Calculated properties

crystal  system  method  remark  stable charge across the gap of Ge [e]
interstitial H near the interface of GeO2 on Ge(001)  0.3 Å into the amorphous GeO2 from interface 2, bonded to 1 O at charge +1, bonded to 1 Ge at charge -1  HSE  one site in one model; shallow levels aren't counted  1